First-principles data

At the r2SCAN+rVV10 level, the reaction O-Si(OEt)3* + H2O + H2O → O-Si(OH)(OEt)2* + EtOH + H2O (co-reactant's ligand exchange; following O-H* + Si(OEt)4 → O-Si(OEt)3* + EtOH; the grafted Si is bonded to one O of the surface) on α-cristobalite SiO2(101) surface with a single-silanol density of 4.9 nm⁻² (surface cell area 1.63 nm²) shows a zero-point energy correction to the activation energy from the adsorbed state of -0.09 eV, a ZPE correction to the transition state energy, referenced to the separated reactants of 0.11 eV, a zero-point correction to the co-adsorption energy of both molecules before reaction of 0.21 eV and a difference in zero-point energy between the separated products and the separated reactants (products minus reactants) of 0.03 eV.